Formula & Space group & Theory & min. plasma freq. over all directions [eV] & ħω_p (largest principal component) [eV] & a-axis plasma energy ħω_p [eV] & Drude plasma frequency for E ∥ b [eV] & ħω_p,c [eV] & rms Fermi velocity [10⁵ m/s] \\
\hline
C2NbSc & R-3m & r2SCAN & 3.35 & 3.54 & 3.54 & 3.54 & 3.35 & 6.51 \\
ordered TiGe1.5Si0.5 & C222_1 & r2SCAN & 4.70 & 5.15 & 5.15 & 4.70 & 4.70 & 6.36 \\